Computed values

Q: What does a collision-limit estimate on PBE0-D3(BJ) give for the gas-phase reaction TiCpI3 → TiCpI2 + I (remark: not checked against measurements)?
A: The upper-bound log10 k(p→∞) at 200 °C, with k in s⁻¹ is -5.8, the upper-bound log10 k(p→∞) at 300 °C, with k in s⁻¹ is -1.9 and the upper-bound log10 k(p→∞) at 400 °C, with k in s⁻¹ is 0.9.